{"formula": "Ca2SnBiO6", "sg": "R3", "case": "neutral Sn-on-Ca antisite (site 1 of 2), 30-atom cell", "xc": "r²SCAN", "remark": "doubtful: the average over energy may be far from the value at the Fermi level itself, and can even change the other way", "N(E) within ~0.4 eV of EF [states/eV per atom]": 0.085}
{"formula": "CaLa2RhS4O2", "sg": "P-1", "xc": "GGA-PBEsol", "remark": "doubtful: the cell and its end members may not have kept one structure", "mixing enthalpy with respect to R-3 CaLa2RhO6 and R-3 CaLa2RhS6 [meV atom⁻¹]": -63.39}
{"formula": "intermetallic CaPtZnAl2", "sg": "I4mm", "case": "Au on the Zn site, on 1 of 9 sublattice sites", "xc": "optPBE-vdW", "N(E) within ~0.4 eV of EF [states/eV per atom]": 0.485}
{"formula": "Sc4BBrCl4", "sg": "C2/m", "xc": "HSE12s", "N(E) within ~0.4 eV of EF [states/eV per atom]": 0.306}
{"formula": "uranium lanthanum oxide (ULa2O6)", "sg": "P-3m1", "case": "(11-20) slab, 5.9 Å thick film", "xc": "HSE", "calculated energy band gap [eV]": 3.63}
{"formula": "tantalum cobalt silicide (Ta4CoSi)", "sg": "I422", "xc": "MACE-MPA-0 (machine-learned potential)", "lowest zone-centre optic mode frequency (negative when imaginary) [cm-1]": 80.85}
{"formula": "manganese platinum oxide (MnPt3O6)", "sg": "Cmmm", "case": "neutral vacancy on the Pt sublattice (6-fold site), simulation box of 30 atoms", "xc": "r²SCAN", "remark": "not the ground state", "net spin magnetization integrated over the cell [μB]": 11}
{"formula": "scandium chromium germanide (ScCr6Ge6)", "sg": "P6/mmm", "case": "(10-11) slab, 7.6 Å thick film", "xc": "GGA-PBEsol", "remark": "doubtful: the cells may be in different spin or electronic states, so their differences needn't come from the stated change", "work function φ [eV]": 4.60}
{"formula": "intermetallic SrZn3", "sg": "R-3m", "case": "(11-20) slab, 8.6 Å thick film", "xc": "r²SCAN", "nearest-neighbor distance averaged over all atoms [Å]": 2.711, "distance between the top and bottom atomic planes of the slab [Å]": 6.853, "shortest interatomic distance [Å]": 2.531}
{"formula": "Sr2Pd3InSn4", "sg": "P-4m2", "case": "neutral Pd vacancy (8-fold site), 30-atom cell", "xc": "HSE", "N(E) within ~0.4 eV of EF [states/eV per atom]": 0.366}
{"formula": "ruthenium aluminum silicide (Ru2AlSi)", "sg": "P4/mmm", "xc": "HSEsol", "N(E) within ~0.4 eV of EF [states/eV per atom]": 0.293}
{"formula": "monoclinic EuI2", "xc": "GGA-PBEsol", "maximum site-projected spin moment [μB]": 6.939}